1. dibismuth tritelluride (Bi₂Te₃) (space group Pnma, orthorhombic): r2SCAN+D3(BJ) m_h* (harmonic average over directions) 0.341 m0 [expt.: Bi2Te3 (R-3m): hole mass = 0.21 m_e (300 K)]